Calculated properties

DFT-LDA gives Cs2VCl4Br2(101) (I4/mmm, no. 139) (t_film = 11.9 Å) a work function φ of 5.40 eV.

DFT (PBEsol) predicts that Se replacing Bi in SrAuBi (P6_3/mmc, no. 194) (substitution level 1/8) (remark: doubtful) has an energy of substitution of -0.39 eV.

HSE06 hybrid DFT predicts that TiSi (C2/c, no. 15) has a volume of 14.6 A^3/atom.

TPSS predicts that KAuSe(100) (Cmcm, no. 63) (t_film = 9.7 Å) has an electron affinity (EA) of 2.41 eV.

HSE06 hybrid DFT gives RhNi3Se8 (P-3m1, no. 164) a D(E) averaged from about 0.4 eV below to about 0.4 eV above E_F of 0.215 states/eV per atom.

SevenNet-l3i5 (machine-learned potential) gives Ta replacing Ti in ScTiSi (P4/nmm, no. 129) (substitution level 1/8) an energy of substitution of 0.29 eV.

SevenNet-l3i5 (machine-learned potential) predicts that a neutral O vacancy (site 2 of 3) in La6NO5 (C2/m, no. 12) (36-site supercell, all Δμ = 0 relative to the elemental phases) has a formation energy of 5.84 eV.

HISS gives the (11-20) surface of Nb4SnC2S (P-6m2) (6.5 Å film) (remark: doubtful: it includes the strain energy of another functional's geometry) a specific surface energy of 2.22 J/m2.

PET-MAD-S 1.6 (machine-learned potential) gives a neutral Ga vacancy in BaGaAl (P4/nmm) (24-atom cell, from the pure elements) a formation energy of 1.90 eV.

r2SCAN meta-GGA gives the (10-10) surface of TaFeGe (P-62m) (5.4 Å film) (remark: doubtful) a specific surface energy of 2.11 J/m2.

DFT (PBEsol) predicts that a neutral Hg vacancy in ordered Hg0.25Zn0.75S0.75Te0.25 (Cm, no. 8) (32 atoms/cell) has a computed E_LUMO − E_HOMO of 0.000 eV.

PBEsol+D3 gives K3Ag3As2 (R-3m) an orientationally averaged effective hole mass (harmonic average) of 0.399 m_0.